crystal & symmetry & functional & remark & result \\
\hline
RbRaVS4 & P21/m & r2SCAN+rVV10 & - & energy above hull (E$_{hull}$) 0.0 meV/atom; cohesive energy of the solid 4.42 eV per atom; ρ 3.99 g/cm3; formation energy E$_{f}$ calculated with spin–orbit coupling (SOC) -1.595 eV per atom \\
hexagonal La-Mg-Cu compound LaMg$_{4}$Cu & P-62m & r²SCAN & metallic, and in good metals electrons carry most of the heat & Wiedemann–Franz electronic thermal conductivity at 300 K 19 W/(m·K); B/G ratio 2.37; speed of longitudinal sound waves 4.48 km s⁻¹; transverse sound velocity 2.33 km s⁻¹; v$_{m}$ 2.61 km s⁻¹; Debye temp. 272 K; minimum lattice thermal conductivity 0.62 W/(m·K) \\
ScPtZn4 & P6/mmm & r²SCAN & - & V$_{zz}$(Sc) -4.98 ×10²¹ V/m²; Sc-site field-gradient asymmetry parameter 0.00; modulus of the scandium nuclear quadrupole coupling e²Qq/h 26.5 MHz; Sc NQR frequency ν$_{NQR}$ (highest line) 5.68 MHz; V$_{zz}$(Zn) 3.72 ×10²¹ V/m²; Zn-site field-gradient asymmetry parameter 0.00 \\
tetragonal Sc$_{2}$Ni$_{3}$IrGe$_{4}$ (scandium nickel iridium germanide) & P-4m2 & r²SCAN & - & compression modulus 153 GPa \\
Cs2PdPoO6 & P-3m1 & r²SCAN & - & electronic band gap at the r2SCAN level without SOC 2.17 eV \\
Ag2InBi2 & P21/m & r2SCAN+rVV10 & - & computed energy band gap 0.00 eV \\
tetragonal Rb$_{5}$AuO$_{2}$Se & P4/mmm & HSE06 & - & computed energy band gap 2.42 eV \\
tetragonal Sr-Ag-In-Sn compound Sr$_{2}$Ag$_{3}$InSn$_{4}$ & P-4m2 & r²SCAN & - & elastic constant C$_{11}$ 80.1 GPa; elastic constant C$_{12}$ 41.6 GPa; elastic constant C$_{13}$ 38.4 GPa; elastic constant C$_{33}$ 106 GPa; elastic constant C$_{44}$ 21.0 GPa; elastic constant C$_{66}$ 24.1 GPa \\